Computed values

Calculations on InSiTe3 (P-31m) (-0.5% biaxial strain in the (0001) plane) with SevenNet-l3i5+D3(BJ) (machine-learned potential) yield a strain-induced change in total energy of 0.342 meV/atom and a mean in-plane stress (negative in compression) of -0.361 GPa.

With r2SCAN+rVV10, we obtain for HfNi4S4 (I-42m, tetragonal) ((110)-plane biaxial strain: +0.5%) a mean atomic volume of 16 Å³/atom.

With HSE06 hybrid DFT, we obtain for SbGaF6 (R-3, rhombohedral) a computed band-gap energy of 5.0 eV.

Calculations on Ta3W13 (Amm2) with EAM (force field) yield a mean atomic volume of 16 Å³/atom.

With HSE06 hybrid DFT, we obtain for PdAuIn (I4mm, tetragonal) a computed band-gap energy of 0.0 eV.

Calculations on Nb3VAs4Te4 (C2) with SevenNet-l3i5 (machine-learned potential) yield a mean atomic volume of 21 Å³/atom.

Calculations on CdHg3Mg4S2Se6 (Cm, monoclinic) (under uniaxial strain of -2% in the [010] direction) with r2SCAN meta-GGA yield a computed lowest direct band-gap energy E_dir of 0.638 eV.

Calculations on BaCrS2 (P4/nmm, tetragonal) (collinear uudd ordering) with DFT-LDA yield a net magnetic moment μ of 0.0 μ_B/atom.

With PET-OMAD-S (machine-learned potential), we obtain for Ga2InAs2Sb (P3m1, trigonal) a mean atomic volume of 26 Å³/atom.

Calculations on La2Ni2Ag (Cmmm, orthorhombic) with DFT (PBEsol) yield a D(E) averaged from about 0.2 eV below to about 0.2 eV above E_F of 0.776 states/eV per atom.

With DFT (PBEsol), we obtain for SrMoSe4 (I41/amd, tetragonal) a heat of formation of -0.7 eV per atom.

With DFT (PBEsol), we obtain for Ge2SSeTe2 (P2, monoclinic) a ρ of 4.846 g/cc, a nearest-neighbor distance averaged over all atoms of 2.412 Å, a lattice parameter along the a axis of 5.715 Å, a unit-cell parameter b of 6.127 Å, a unit-cell edge length c of 10.01 Å and a lattice angle β of the conventional cell of 90.08 °.

With HSE06 hybrid DFT, we obtain for Ti6NiAs2 (P-62m, hexagonal) a heat of formation of -0.8 eV per atom.

With r2SCAN meta-GGA, we obtain for LuTeSe2O (P4/nmm) a mean atomic volume of 22 Å³/atom.

Calculations on C4MnNS5 (C2/c, monoclinic) with rVV10 yield a lattice parameter along the a axis of 12.60 Å, a unit-cell parameter b of 6.917 Å, a unit-cell edge length c of 11.33 Å, a ρ of 1.899 g/cc, a nearest-neighbor distance averaged over all atoms of 1.566 Å and a lattice angle β of the conventional cell of 100.8 °.

With PET-OMat-S (machine-learned potential), we obtain for Y5AgIn4 (P4/mmm, tetragonal) a G_VRH of 26.07 GPa, an E_VRH of 67.99 GPa, a stiffness matrix element C11 of 79.25 GPa, a stiffness matrix element C12 of 41.19 GPa, a stiffness matrix element C13 of 51.92 GPa and a stiffness matrix element C33 of 72.68 GPa.

Calculations on Al3Se2 (R-3m) with HSE06 hybrid DFT yield a heat of formation of -0.3 eV per atom.

With DFT (PBEsol), we obtain for PrIrSi (P4/nmm) a heat of formation of -0.9 eV per atom.

With AM05, we obtain for CdSnMg2Te4 (I-4, tetragonal) a computed band-gap energy of 1.1 eV.

Calculations on CrAl (Pm-3m, cubic) with DFT (PBEsol) yield a D(E) averaged from about 0.4 eV below to about 0.4 eV above E_F of 1.203 states/eV per atom, a G_VRH of 56.11 GPa, an E_VRH of 146.1 GPa, a largest on-site spin moment of 2.737 μ_B and a ν (Hill average) of 0.301.

Calculations on B2 barium monosulfide (at 3 GPa) with r2SCAN meta-GGA yield a computed band-gap energy of 1.9 eV. When BaS (Fm-3m) at ambient pressure is measured, the band gap is 3.78 eV.

Calculations on zinc-blende magnesium telluride (biaxially strained by +1% in the (110) plane, cell otherwise fixed) with BLYP yield a strain-induced change in total energy of 1.696 meV/atom and a mean in-plane stress (negative in compression) of 0.691 GPa.

Calculations on O (C2/m) (at 1.5 GPa) with TASK (remark: doubtful) yield a hole conductivity effective mass (directional harmonic mean) of 1.847 m_e.

With GAM, we obtain for Zn5In2O8 (I-4m2, tetragonal) a conduction-band effective mass of 0.15 m_e.

With PET-OMAD-S (machine-learned potential), we obtain for Zn2Cd3S3Te2 (R3m) a stiffness matrix element C44 of 16.22 GPa, a ν (Hill average) of 0.340, a v_L (polycrystal) of 3.885 km s⁻¹, a polycrystalline transverse sound velocity of 1.911 km s⁻¹ and a Debye temperature Θ_D from the average sound velocity of 215.8 K.

Calculations on InGaAl5P7 (R3m, rhombohedral) ((0001)-plane biaxial strain: +1%) with revPBE0 yield a computed lowest direct band-gap energy E_dir of 2.997 eV, a strain-induced change in total energy of 2.489 meV/atom and a mean in-plane stress (negative in compression) of 1.837 GPa.

With HSE06 hybrid DFT, we obtain for LiCdInSe3 (Cm, monoclinic) ((010)-plane biaxial strain: +2%) a mean atomic volume of 28 Å³/atom.

With DFT-LDA, we obtain for Al5InNP3As2 (Pm, monoclinic) (remark: doubtful: it includes the strain energy of another functional's geometry) a heat of formation of -0.5 eV per atom.

Calculations on K2NbVS4 (P-6m2, hexagonal) with r2SCAN meta-GGA yield a compression modulus of 76 GPa.

Calculations on α-silver gallate (R-3m, rhombohedral) with r2SCAN meta-GGA yield a stiffness matrix element C33 of 449.3 GPa, a stiffness matrix element C44 of 13.49 GPa and a ν (Hill average) of 0.362.

With rSCAN, we obtain for Al3B2As5 (Imm2, orthorhombic) (remark: doubtful: it includes the strain energy of another functional's geometry) a heat of formation of -0.3 eV per atom.

With DFT (PBEsol), we obtain for TiRuAl2 (F-43m) (+2.25% biaxial strain in the (111) plane, other dimensions held) a strain-induced change in total energy of 17.59 meV/atom and a mean in-plane stress (negative in compression) of 8.388 GPa.